First-principles data

[HSE] MgCdHgS3 [#44], (010)-oriented surface, 8.2 Å thick film: VBM depth below vacuum = 6.4 eV
[mTASK] Si2Te2I [#2], sheet, 2L: VBM depth below vacuum = 5.0 eV
[GGA-PBEsol] MnCO3 [P2/c], (010) surface, 14.3 Å film (remark: not the ground state): VBM depth below vacuum = 5.1 eV
[rMS-RPBEl] KMoPO5Cl [#129], (100)-oriented surface, 6.4 Å thick film: VBM depth below vacuum = 4.9 eV